DFT results

LaMg2Zn2 (C2/m) by LAK (remark: doubtful: it includes the strain energy of another functional's geometry) => formation energy from the elements -0.18 eV per atom